Calculated properties

| Formula | Symmetry | Theory | Volume [Å³/atom] |
|---|---|---|---|
| Ir2Sc6B | P-62m | r²SCAN | 19 |